DFT results

| Formula | Symmetry | System | Functional | Remark | Activation energy for diffusion with a frozen-in vacancy concentration [eV] |
|---|---|---|---|---|---|
| C2 Si1 Ti3 | No. 194 | vacancy-mediated migration of Sn, substituting for Si, as a complex with a vacant Si site | optB86b-vdW on r2SCAN geometries | the same calculation in r2SCAN missed its lab check | 0.83 |
| Ir1 Si1 | No. 62 | vacancy-mediated migration of K, at a Si lattice site with a paired Si vacancy, cell axes ordered b < a < c | optB86b-vdW on r2SCAN geometries | the same calculation in r2SCAN missed its lab check; the whole cell distorts, so it may depend on the cell's size; may not be converged with the cell's size; an upper bound | 0.29 |
| TiB2 | P6/mmm | Be migration by the vacancy mechanism, on Ti's site, paired with a vacancy of Ti | PBEsol on r2SCAN geometries | the same calculation in r2SCAN missed its lab check; may not be converged with the cell's size | 4.94 |
| Ru1 Si1 | No. 221 | vacancy-mediated migration of Nb, substituting for Ru, as a complex with a vacant Ru site | optB86b-vdW on r2SCAN geometries | the same calculation in r2SCAN missed its lab check; may not be converged with the cell's size; an upper bound | 3.23 |
| Ni1 Si1 | No. 62 | vacancy-mediated migration of K, at a Si lattice site with a paired Si vacancy, cell axes ordered b < a < c | PBEsol on r2SCAN geometries | the same calculation in r2SCAN missed its lab check; an upper bound | 0.27 |
| Ir1 O2 | No. 136 | vacancy-mediated migration of Ge, substituting for Ir, as a complex with a vacant Ir site | PBEsol on r2SCAN geometries | the same calculation in r2SCAN missed its lab check | 4.70 |
| N1 V1 | No. 187 | vacancy-mediated migration of Fe, V-site substitutional–vacancy pair, vacancy also on the V site | PBEsol on r2SCAN geometries | the same calculation in r2SCAN missed its lab check | 2.40 |
| N1 Ta1 | No. 189 | vacancy-mediated migration of Fe, substituting for Ta, as a complex with a vacant Ta site | r²SCAN | this method missed its lab check; may not be converged with the cell's size | 3.88 |
| Al1 Sc1 | No. 221 | vacancy-mediated migration of Sb, substituting for Al, as a complex with a vacant Al site | optB86b-vdW on r2SCAN geometries | the same calculation in r2SCAN missed its lab check; the whole cell distorts, so it may depend on the cell's size; an upper bound | 2.10 |
| Si1 Ti1 | No. 62 | vacancy-mediated migration of Ni, on the Ti site, paired with a V_Ti, axes b < c < a | PBEsol on r2SCAN geometries | the same calculation in r2SCAN missed its lab check | 2.86 |
| Ni3Si | Pm-3m | Sn migration by the vacancy mechanism, starting from Sn on Ni's site and a vacancy of Ni, whose lowest pair has Sn moved to Si's site | RPBE on r2SCAN geometries | the same calculation in r2SCAN missed its lab check; an upper bound | 0.53 |
| Pd2 Si1 | No. 189 | vacancy-mediated migration of Mo, substituting for Pd, as a complex with a vacant Pd site | optB86b-vdW on r2SCAN geometries | the same calculation in r2SCAN missed its lab check | 1.26 |